DFT results

[r2SCAN+rVV10 on rescaled r2SCAN geometries] Pd₂Si [P6̄2m], Cl bound to the Si vacancy, lowest in energy of the symmetry-distinct Si sites, Cl–Pd coordination number 9 (remark: not checked against measurements): interstitial Cl–vacancy binding energy without zero-point correction (positive = attractive) = 2.55 eV, energy released when the vacancy captures an interstitial Cl atom (positive if exothermic, with r²SCAN zero-point correction) = 2.54 eV
[r2SCAN+rVV10 on rescaled r2SCAN geometries] V₂AlC [P6₃/mmc], Cl bound to the V vacancy, 3-fold V-coordinated Cl, one Al atom transferred from the Al to the V sublattice (remark: not checked against measurements): interstitial Cl–vacancy binding energy without zero-point correction (positive = attractive) = 3.62 eV, energy released when the vacancy captures an interstitial Cl atom (positive if exothermic, with r²SCAN zero-point correction) = 3.63 eV
[PBEsol on rescaled r2SCAN geometries] TaSi₂ [P6₂22], Cl bound to the Ta vacancy, Cl coordinated by 5 Si and 1 Ta (remark: not checked against measurements): interstitial Cl–vacancy binding energy without zero-point correction (positive = attractive) = 4.25 eV, energy released when the vacancy captures an interstitial Cl atom (positive if exothermic, with r²SCAN zero-point correction) = 4.25 eV